Computed values

r2SCAN+rVV10 predicts that cubic KTaO3(110) grown on cubic ZnSe(110) has a work of separation of 0.869 J/m², a shortest distance across of 2.05 Å and an interface dipole of -1.93 eV.
r2SCAN+rVV10 predicts that Fm-3m CaTe(100) on Pnma GeSe(100) has a work of separation of 0.453 J/m², a shortest distance across of 3.07 Å and an interface dipole of -0.526 eV.
r2SCAN+rVV10 predicts that Cm AlGa3N4(010) [wurtzite (11-20)] on F-43m SiGe(110) has a work of separation of 2.14 J/m², a shortest distance across of 1.80 Å and an interface dipole of -0.688 eV.
r2SCAN+rVV10 with HSE06 band edges predicts that a film of tetragonal MgF2(100) on monoclinic LaTaO4(001) has a valence offset (film less substrate) of -2.01 eV and a conduction offset (film less substrate) of 2.62 eV.
r2SCAN+rVV10 with HSE06 band edges gives 1L-WTeS/1L-PtSeS (remark: this method failed a lab check: barrier for holes) a hole barrier from the lower sheet into the upper of -0.675 eV.
r2SCAN+rVV10 with HSE06 band edges gives Au(111) on In2O3(01−12) (corundum structure) an electron barrier of 0.378 eV.
DFT-r2SCAN predicts that cubic Hf3NbN (Pm-3m, no. 221) has a formation energy of -0.8 eV/atom.
DFT-r2SCAN gives hexagonal Ta4Ni4B3 (P-6m2, no. 187) a shear modulus of 66 GPa and a Young's modulus of 183 GPa.